First-principles data

Na2Nb2O5Cl2 [I4/mmm] was studied in r²SCAN shifted to the HSE06 gap, where its n∞ equals 2.05, its ε∞ equals 4.20, its optical constant n at 589 nm equals 2.13, its Δn (long-wavelength limit) equals 0.131, its double refraction for 589 nm light equals 0.167 and its reciprocal dispersive power equals 17.

SrPtAuSn2 [P4/nmm] was studied in r²SCAN, where its plasma frequency equals 4.94 eV, its Fermi velocity vF (rms) equals 7.52 ×10⁵ m/s, its resistivity–mean free path product (ρλ) equals 15.8 ×10⁻¹⁶ Ω m², its ħω_p,min equals 3.92 eV, its maximum plasma frequency equals 5.38 eV and its resistivity–mean free path product along the best axis equals 13.3 ×10⁻¹⁶ Ω m².

Within r²SCAN+U, chromium niobate (CrNbO₄) [C2/m, #12] is found to have a Vzz(Cr) of 0.61 ×10²¹ V/m², a Cr-site field-gradient asymmetry parameter of 0.94, an absolute value of the nuclear quadrupole coupling constant of chromium of 2.20 MHz, a highest Cr NQR frequency of 1.25 MHz, a Vzz(Nb) of 1.46 ×10²¹ V/m² and a Nb-site field-gradient asymmetry parameter of 0.99.

Zr2Ga3Al3 [Pmmm] was studied in r²SCAN, where its unscreened Drude ħω_p equals 6.38 eV, its minimum unscreened plasma energy over polarizations equals 6.08 eV, its energy of the lowest plasmon mode equals 15.58 eV, its plasmonic figure of merit −ε′/ε″ at 633 nm equals 0.17, its opaque-surface solar absorptance α_sol equals 35 % and its VLT (10 nm film) equals 29 %.